Simulation summary

Task: estimate the ωB97X-D3(BJ) result for the gas-phase TS connecting the reactants SiCl3(CH2CH2CH3) and Si(NH2)4 with the products SiCl2(NH2)(CH2CH2CH3) and SiCl(NH2)3 (singlet path; second reactant: a molecular model of an amino group; surface modeled: silicon nitride).
Answer: bond-breaking Si···Cl distance 2.81 Å, bond order (Mayer) of the Si–Cl bond undergoing cleavage 0.31, bond-breaking Si···N distance 1.88 Å, bond order (Mayer) of the Si–N bond undergoing cleavage 0.76, length of the forming Si–N bond 1.83 Å and Mayer bond order (MBO) of the Si–N bond being formed 0.91

Task: estimate the ωB97X-D3(BJ) result for the transition state of the gas-phase ligand metathesis of TiCl4 with SiH2Cl2 yielding TiHCl3 and SiHCl3 (on the singlet potential energy surface).
Answer: length of the forming Si–Cl bond 2.26 Å and Mayer bond order (MBO) of the Si–Cl bond being formed 0.70

Q: What does ωB97X-D3(BJ) give for the entrance-channel complex for gas-phase formation of SiH2ClSiHCl2 from SiHCl3 and SiH2 by insertion (total electron spin 0)?
A: The Si–Cl distance (bond broken in the reaction) is 2.07 Å, the Mayer bond order (MBO) of the Si–Cl bond cleaved during the reaction is 1.02, the Si–Si distance (bond formed in the reaction) is 3.46 Å, the Mayer bond index for the Si-Si bond formed by the reaction is 0.07, the separation of the silicon and chlorine atoms between which the reaction forms a bond is 2.54 Å and the bond order (Mayer) of the Si–Cl bond formed on going from reactants to products is 0.37.

Q: What does ωB97X-D3(BJ) give for the reactant complex of the gas-phase reaction HfCp2Cl2 + SiH(NH2)3 → HfHCp2Cl + SiCl(NH2)3 (singlet; second reactant: a molecular model of a hydride on nitride; surface modeled: silicon nitride)?
A: The separation of the silicon and chlorine atoms between which the reaction forms a bond is 3.66 Å and the bond order (Mayer) of the Si–Cl bond formed on going from reactants to products is 0.00.

Q: What does ωB97X-D3(BJ) give for gaseous SiCl2(OH2)⁺ (doublet, cation of: aquadichlorosilicon)?
A: The central atom–ligand distance d(Si–Cl) is 1.993 Å, the distance between Si and O is 1.854 Å, the angle subtended at Si by two Cl atoms is 118 degrees and the chlorine–silicon–oxygen angle is 100 degrees.

Q: What does B3LYP-D4/C-PCM give for the first intermediate in the aqueous cleavage of the Si-Cl bond of SiCl2(OH)-Cl by acid hydrolysis with H3O⁺ (3 further explicit waters, etchant at 1 mol/L, associative path; at this point: adduct)?
A: The Si–Cl_LG distance (LG: leaving group) is 2.094 Å.

Q: What does ωB97X-D3(BJ) give for the exchange reaction SiF4(g) + Al(CH3)2Cl(g) → SiClF3(g) + Al(CH3)2F(g)?
A: The new Si–Cl bond length in the first product is 2.00 Å, the first-product Mayer bond order for the newly created Si–Cl bond is 1.28, the Hirshfeld stockholder charge on the first product's silicon atom is 0.59 e, the Al–F internuclear separation for the new bond in the second-listed product is 1.67 Å, the Mayer bond order between the newly bonded Al and F atoms in the second product is 1.06 and the net charge on Al in the second product from Hirshfeld population analysis is 0.65 e.

Q: What does ωB97X-D3(BJ) give for gaseous SiCl3(NiPr2)⁺ (doublet, cation of: trichloro(diisopropylamino)silane)?
A: The central atom–ligand distance d(Si–Cl) is 1.993 Å, the distance between Si and N is 1.822 Å, the narrowest Cl–Si–Cl angle is 111 degrees, the max. bond angle Cl-Si-Cl is 114 degrees, the Cl-Si-N bond angle (min.) is 103 degrees and the θ_max(Cl–Si–N) is 113 degrees.

Q: What does ωB97X-D3(BJ) give for the pre-reaction complex of the gas-phase reaction MoCl5 + SiH(NH2)3 → MoHCl4 + SiCl(NH2)3 (doublet; second reactant: a molecular model of a hydride on nitride; surface modeled: silicon nitride)?
A: The separation of the silicon and chlorine atoms between which the reaction forms a bond is 3.23 Å and the bond order (Mayer) of the Si–Cl bond formed on going from reactants to products is 0.06.

Task: estimate the ωB97X-D3(BJ) result for the pre-reaction complex of the gas-phase ligand exchange Al(CH3)2Cl + SiH3N(CH3)2 → Al(N(CH3)2)(CH3)2 + SiH3Cl (total electron spin 0).
Answer: separation of the silicon and chlorine atoms between which the reaction forms a bond 3.25 Å and bond order (Mayer) of the Si–Cl bond formed on going from reactants to products 0.07

Q: What does ωB97X-D3(BJ) give for the transition state for gas-phase addition of SiH2Cl2 to MoOF4 to form Mo(SiH2ClO)ClF4 (on the singlet potential energy surface)?
A: The bond-breaking Si···Cl distance is 2.40 Å, the bond order (Mayer) of the Si–Cl bond undergoing cleavage is 0.56, the length of the forming Mo–Cl bond is 2.46 Å, the Mayer bond order (MBO) of the Mo–Cl bond being formed is 0.71, the length of the forming Si–O bond is 1.86 Å and the Mayer bond order (MBO) of the Si–O bond being formed is 0.61.

Task: estimate the ωB97X-D3(BJ) result for the gas-phase oxidative addition Ir(MeCp) + SiH2Cl2 → Ir(SiH2Cl)(MeCp)Cl.
Answer: r(Si···Cl) in the product (cleaved bond) 3.15 Å, Mayer bond order of the broken Si-Cl bond in the product 0.05, interatomic distance R(Ir-Si) of the newly created bond in the product 2.34 Å, Ir–Si Mayer bond order in the product (new bond) 0.98, interatomic distance R(Ir-Cl) of the newly created bond in the product 2.26 Å and Ir–Cl Mayer bond order in the product (new bond) 0.91

Task: estimate the ωB97X-D3(BJ) result for the product complex of the vapor-phase ligand redistribution SiCl4 + Al(C2H5)3 → SiCl3CH2CH3 + Al(C2H5)2Cl (total electron spin 0).
Answer: Si–Cl distance (bond broken in the reaction) 3.76 Å, Mayer bond order (MBO) of the Si–Cl bond cleaved during the reaction 0.02, Al–C distance (bond broken in the reaction) 4.47 Å, Mayer bond order (MBO) of the Al–C bond cleaved during the reaction 0.00, separation of the silicon and carbon atoms between which the reaction forms a bond 1.84 Å and bond order (Mayer) of the Si–C bond formed on going from reactants to products 1.16

Task: estimate the ωB97X-D3(BJ) result for the pre-reaction complex of the gas-phase reaction MoOCl4 + Si(OCH3)(OSiH3)3 → MoO(CH3O)Cl3 + SiCl(OSiH3)3 (singlet; second reactant: a molecular model of a methoxy group; surface modeled: silica).
Answer: separation of the silicon and chlorine atoms between which the reaction forms a bond 3.36 Å and bond order (Mayer) of the Si–Cl bond formed on going from reactants to products 0.04

Task: estimate the ωB97X-D3(BJ) result for an intermediate of the gas-phase reaction SiCl(CH3)3 + Si(NH2)(OSiH3)3 → Si(CH3)3(NH2) + SiCl(OSiH3)3 (singlet, whose only reacting bonds are the old Si-N and the new Si-N; second reactant: a molecular model of an amino group on oxide; surface modeled: silicon oxynitride).
Answer: Si–Cl distance (bond broken in the reaction) 3.91 Å, Mayer bond order (MBO) of the Si–Cl bond cleaved during the reaction 0.03, Si–N distance (bond broken in the reaction) 1.79 Å, Mayer bond order (MBO) of the Si–N bond cleaved during the reaction 0.94, separation of the silicon and nitrogen atoms between which the reaction forms a bond 1.83 Å and bond order (Mayer) of the Si–N bond formed on going from reactants to products 0.85

Q: What does ωB97X-D3(BJ) give for the gas-phase ligand exchange MoOCl4 + SiH(CH3)3 → MoH(O)Cl3 + SiCl(CH3)3?
A: The Si–Cl internuclear separation for the new bond in the second-listed product is 2.08 Å, the Mayer bond order between the newly bonded Si and Cl atoms in the second product is 1.09 and the net charge on Si in the second product from Hirshfeld population analysis is 0.39 e.

Task: estimate the ωB97X-D3(BJ) result for the transition state of the gas-phase reaction SiCl3(CH2CH2CH3) + Si(NH2)(OSiH3)3 → SiCl2(NH2)(CH2CH2CH3) + SiCl(OSiH3)3 (singlet path, step 1 of 2; second reactant: a molecular model of an amino group on oxide; surface modeled: silicon oxynitride).
Answer: Si–Cl distance (bond broken in the reaction) 3.00 Å, Mayer bond order (MBO) of the Si–Cl bond cleaved during the reaction 0.20, Si–N distance (bond broken in the reaction) 1.84 Å, Mayer bond order (MBO) of the Si–N bond cleaved during the reaction 0.87, separation of the silicon and nitrogen atoms between which the reaction forms a bond 1.83 Å and bond order (Mayer) of the Si–N bond formed on going from reactants to products 0.94

Q: What does B3LYP-D4/C-PCM give for the intermediate in the aqueous cleavage of the Si-Cl bond of Si(OSiH3)2(OH)-Cl (a cluster model of SiO2 with leftover Cl) by water (3 further explicit waters, in pure water, associative path; at this point: adduct)?
A: The Si–Cl_LG distance (LG: leaving group) is 2.399 Å.

Task: estimate the ωB97X-D3(BJ) result for gaseous SiCl2(OSiMe3)⁺ (singlet, cation of: dichloro(trimethylsiloxo)silicon).
Answer: central atom–ligand distance d(Si–Cl) 1.956 Å, central atom–ligand distance d(Si–O) 1.534 Å, Cl-Si-Cl angle (at the central atom) 117 degrees, smallest Cl-Si-O angle (at the central atom) 120 degrees and largest Cl-Si-O angle (at the central atom) 122 degrees

Task: estimate the ωB97X-D3(BJ) result for the transition state for gas-phase addition of SiH2Cl2 to MoO2Cl2 to form MoO(SiH2ClO)Cl3 (on the singlet potential energy surface).
Answer: bond-breaking Si···Cl distance 2.36 Å, bond order (Mayer) of the Si–Cl bond undergoing cleavage 0.58, length of the forming Mo–Cl bond 2.48 Å, Mayer bond order (MBO) of the Mo–Cl bond being formed 0.66, length of the forming Si–O bond 1.83 Å and Mayer bond order (MBO) of the Si–O bond being formed 0.66

Q: What does B3LYP-D4/C-PCM give for the first transition state in the aqueous cleavage of the Si-Cl bond of Si(SiH3)3-Cl (a cluster model of silicon after a halogen's etch) by acid hydrolysis with H3O⁺ (3 further explicit waters, etchant at 1 mol/L, associative path; at this point: Si-O forms)?
A: The Si–Cl_LG distance (LG: leaving group) is 2.238 Å, the imag. freq. (abs. value) is 54 1/cm, the length of the forming Si–O bond is 2.451 Å and the angle between the incoming and leaving groups at the reaction center is 177 degrees.

Task: estimate the ωB97X-D3(BJ) result for the transition state of the gas-phase ligand metathesis of MoOCl4 with SiH2Cl2 yielding MoH(O)Cl3 and SiHCl3 (on the singlet potential energy surface).
Answer: length of the forming Si–Cl bond 2.46 Å and Mayer bond order (MBO) of the Si–Cl bond being formed 0.50

Q: What does ωB97X-D3(BJ) give for the transition state of the gas-phase ligand exchange WCl5 + SiH2I2 → WCl4I + SiH2ClI (doublet path)?
A: The length of the forming Si–Cl bond is 2.30 Å and the Mayer bond order (MBO) of the Si–Cl bond being formed is 0.70.

Q: What does ωB97X-D3(BJ) give for the transition state of the gas-phase ligand metathesis of SiCl4 with SiH2I2 yielding SiCl3I and SiH2ClI (on the singlet potential energy surface)?
A: The length of the forming Si–Cl bond is 2.37 Å and the Mayer bond order (MBO) of the Si–Cl bond being formed is 0.64.